Simulation summary

MnRhCoAl in P-43m was studied in DFT-PBEsol, where its bulk modulus equals 202 GPa.
Within MACE-MPA-0 (machine-learned potential), GaIn2PSb2 in I-4m2, No. 119 is found to have a bulk modulus of 50 GPa.